DFT results

substitutional zirconium on an tantalum site in a-Ta4N, mean over sites by RPBE on r2SCAN geometries (remark: not checked against measurements; a learned potential made the glass; only 2 sites gave a value; sites were chosen for an easy hop of the host's atom) => E_b(solute–V_Ta), neighbouring pair, positive for attraction 0.46 eV
substitutional titanium on an tantalum site in a-Ta40W35Si25, mean over sites by DFT (r2SCAN) (remark: not checked against measurements; a learned potential made the glass; only 2 sites gave a value; sites were chosen for an easy hop of the host's atom) => E_b(solute–V_Ta), neighbouring pair, positive for attraction 0.03 eV, migration barrier into a neighboring Ta vacancy 0.66 eV, activation energy offset from tantalum self-diffusion by vacancy hopping (migration energy difference minus vacancy binding energy) -0.31 eV
Ge on Ta's site in amorphous Ta4N, mean over sites by PBEsol on r2SCAN geometries (remark: not checked against measurements; a learned potential made the glass; some hops don't start from their lowest state; some hops differ from the host atom's; sites were chosen for an easy hop of the host's atom) => E_b(solute–V_Ta), neighbouring pair, positive for attraction 0.03 eV
substitutional antimony on an tantalum site in a-TaC, mean over sites by PBEsol on r2SCAN geometries (remark: not checked against measurements; a learned potential made the glass; sites were chosen for an easy hop of the host's atom) => E_b(solute–V_Ta), neighbouring pair, positive for attraction 0.76 eV
substitutional tungsten on an tantalum site in a-Ta39Al14N47, mean over sites by DFT (r2SCAN) (remark: not checked against measurements; a learned potential made the glass; sites were chosen for an easy hop of the host's atom) => E_b(solute–V_Ta), neighbouring pair, positive for attraction -0.12 eV, migration barrier into a neighboring Ta vacancy 1.51 eV, activation energy offset from tantalum self-diffusion by vacancy hopping (migration energy difference minus vacancy binding energy) 0.17 eV